{"compound": "MgRuIrGe", "space_group": "F4̄3m, #216", "system": "(110) slab, 6.4 Å slab", "method": "DFT (r2SCAN)", "workfunction [eV]": 4.38}
{"compound": "Ca₄AuSnN₂", "space_group": "Amm2, #38", "system": "(010) slab, 7.0 Å slab", "method": "DFT (r2SCAN)", "workfunction [eV]": 2.85}
{"compound": "NbSn₃S₈", "system": "freestanding sheet", "method": "hybrid DFT (HSE06)", "remark": "doubtful", "workfunction [eV]": 5.83}
{"compound": "BaNiSb", "space_group": "P2₁3, #198", "system": "(001) slab, 13.6 Å slab", "method": "DFT (PBEsol)", "workfunction [eV]": 3.22}
{"compound": "Mg₄ZnGa", "space_group": "P4/mmm, #123", "system": "(110) slab, 6.9 Å slab", "method": "hybrid DFT (HSE06)", "workfunction [eV]": 3.88}
{"compound": "CaCo₂Si₂", "system": "(100)-cut slab, approx. thickness 10 Å, Pd instead of the outermost Co", "method": "DFT (r2SCAN)", "workfunction [eV]": 4.04}
{"compound": "ScHfIrCu", "space_group": "F4̄3m, #216", "system": "(110) slab, 9.1 Å slab", "method": "DFT (PBEsol)", "workfunction [eV]": 3.86}
{"compound": "Nb₅Mo₄", "space_group": "P3̄m1, #164", "system": "(101̄0) slab, 7.8 Å slab", "method": "BEEF-vdW", "workfunction [eV]": 4.01}
{"compound": "ZrNbAlC", "space_group": "P3̄m1, #164", "system": "(112̄0) slab, 8.0 Å slab", "method": "DFT (LDA)", "workfunction [eV]": 3.47}
{"compound": "NiAu2", "space_group": "I4/mmm", "system": "(110) surface, 8.0 Å film", "method": "DFT (LDA)", "workfunction [eV]": 5.30}
{"compound": "Pt₆Zn₈Al", "space_group": "R3̄, #148", "system": "(101̄1) slab, 11.7 Å slab", "method": "r2SCAN+rVV10", "workfunction [eV]": 4.65}
{"compound": "Ta₂Mo₃S₁₀", "system": "neutral antisite Mo on the Ta sublattice (site 2 of 2) in a sheet, periodic cell with 30 atoms", "method": "DFT (r2SCAN)", "workfunction [eV]": 6.04}
{"compound": "Ca₃Mg₄La", "space_group": "P4/mmm, #123", "system": "(110) slab, 13.8 Å slab", "method": "DFT (PBEsol)", "workfunction [eV]": 3.16}
{"compound": "Ca₂MgCu₄", "space_group": "I4/mcm, #140", "system": "(101) slab, 15.0 Å slab", "method": "hybrid DFT (HSE06)", "workfunction [eV]": 3.31}
{"compound": "ZrTiMo₂C₄", "space_group": "C2/m, #12", "system": "(010) slab, 4.6 Å slab", "method": "DFT (LDA)", "workfunction [eV]": 4.31}
{"compound": "BaCu₂Sb₂", "space_group": "P4/nmm, #129", "system": "(100) slab, 9.3 Å slab", "method": "hybrid DFT (HSE06)", "workfunction [eV]": 3.96}
{"compound": "Ti3Zn2Ga", "space_group": "P4/mmm", "system": "(110) surface, 7.9 Å film", "method": "r2SCAN+SOC", "workfunction [eV]": 4.04}
{"compound": "CuCrS2", "space_group": "R3m", "system": "(11-20) surface, 6.9 Å film", "method": "WC", "workfunction [eV]": 4.84}
{"compound": "CoPt₈", "space_group": "I4/mmm, #139", "system": "(100) slab, 8.2 Å slab", "method": "DFT (r2SCAN)", "workfunction [eV]": 5.15}
{"compound": "Ti3IrRh2", "space_group": "P4/mmm", "system": "(110) surface, 8.2 Å film", "method": "HISS", "workfunction [eV]": 4.40}
{"compound": "Hf₂Fe₃Sn", "space_group": "P6₃/mmc, #194", "system": "(101̄0) slab, 4.4 Å slab", "method": "MS-B86bl", "workfunction [eV]": 3.70}
{"compound": "Ru3Co3Ni2Al4", "space_group": "P2/m", "system": "(100) surface, 12.1 Å film", "method": "DFT (PBEsol)", "workfunction [eV]": 4.82}
{"compound": "MgPdGa", "space_group": "I4mm, #107", "system": "(100) slab, 4.9 Å slab", "method": "WC", "workfunction [eV]": 3.81}
{"compound": "BaRh₂B₂", "space_group": "I4/mmm, #139", "system": "(101) slab, 3.7 Å slab", "method": "HISS+SOC", "remark": "doubtful", "workfunction [eV]": 4.01}